At the ωB97X-D3(BJ) level, gaseous ScCl2(SH)⁻ (doublet, anion of: dichloro(sulfanyl)scandium) shows a r(Sc-Cl) (center to ligand) of 2.398 Å, an internuclear separation R(Sc–S) of 2.492 Å, an angle between two Sc–Cl bonds of 124 deg, a smallest ∠(Cl–Sc–S) of 116 deg and a largest ∠Cl–Sc–S of 120 deg.
According to ωB97X-D3(BJ), the gas-phase abstraction reaction of H atoms with ScCl3 to give ScCl2 and HCl has a R_Sc–Cl (reacting bond in reactant 1) of 2.27 Å, a Sc–Cl Mayer bond order in the first reactant (reacting bond) of 1.09 and a Hirshfeld atomic charge on scandium in reactant 1 of 0.70 e.
According to ωB97X-D3(BJ), the reactant adduct of the vapor-phase abstraction step ScCl3 + SiCl3 → ScCl2 + SiCl4 (doublet) has a Sc–Cl distance (bond broken in the reaction) of 2.33 Å, a Sc-Cl Mayer bond order (bond broken by the reaction) of 0.89, a Si–Cl separation for the bond created by the reaction of 2.99 Å and a Mayer bond order for the silicon–chlorine bond established in the course of the reaction of 0.18.
According to ωB97X-D3(BJ), gaseous ScCl2(SH) (name: dichloro(sulfanyl)scandium) has a r(Sc-Cl) (center to ligand) of 2.277 Å, an internuclear separation R(Sc–S) of 2.354 Å, an angle between two Sc–Cl bonds of 125 deg, a smallest ∠(Cl–Sc–S) of 117 deg and a largest ∠Cl–Sc–S of 118 deg.
At the ωB97X-D3(BJ) level, an intermediate formed when ScCl3 undergoes gas-phase ligand exchange with BH3 to yield ScHCl2 and BH2Cl (singlet, with both the old and the new bonds) shows a Sc–Cl distance (bond broken in the reaction) of 2.43 Å, a Sc-Cl Mayer bond order (bond broken by the reaction) of 0.60, a B–H distance (bond broken in the reaction) of 1.24 Å, a B-H Mayer bond order (bond broken by the reaction) of 0.78, a Sc–H separation for the bond created by the reaction of 2.15 Å and a Mayer bond order for the scandium–hydrogen bond established in the course of the reaction of 0.20.
According to ωB97X-D3(BJ), the pre-reactive complex in the gas-phase reaction of ScCl3 with (CH3)3CNH2 forming Sc((CH3)3CNH)Cl2 and HCl (singlet) has a Sc–Cl distance (bond broken in the reaction) of 2.30 Å, a Sc-Cl Mayer bond order (bond broken by the reaction) of 1.03, a H–N distance (bond broken in the reaction) of 1.02 Å, a H-N Mayer bond order (bond broken by the reaction) of 0.95, a Sc–N separation for the bond created by the reaction of 2.24 Å and a Mayer bond order for the scandium–nitrogen bond established in the course of the reaction of 0.43.
According to ωB97X-D3(BJ), gas-phase ligand exchange between ScCl3 and Al(C2H5)3 to form Sc(C2H5)Cl2 and Al(C2H5)2Cl has a R_Sc–Cl (reacting bond in reactant 1) of 2.27 Å, a Sc–Cl Mayer bond order in the first reactant (reacting bond) of 1.09, a Hirshfeld atomic charge on scandium in reactant 1 of 0.70 e, a d(Al–C) of the reacting bond in the second reactant of 1.96 Å, a Mayer bond order in reactant 2 of the Al–C bond involved in the reaction of 1.03 and a Hirshfeld charge on Al in the second reactant of 0.57 e.
At the ωB97X-D3(BJ) level, an intermediate formed when ScCl3 undergoes gas-phase ligand exchange with Al(CH3)3 to yield Sc(CH3)Cl2 and Al(CH3)2Cl (singlet, with both the old and the new bonds) shows a Sc–Cl distance (bond broken in the reaction) of 2.40 Å, a Sc-Cl Mayer bond order (bond broken by the reaction) of 0.70, an Al–C distance (bond broken in the reaction) of 2.10 Å, an Al-C Mayer bond order (bond broken by the reaction) of 0.61, a Sc–C separation for the bond created by the reaction of 2.25 Å and a Mayer bond order for the scandium–carbon bond established in the course of the reaction of 0.60.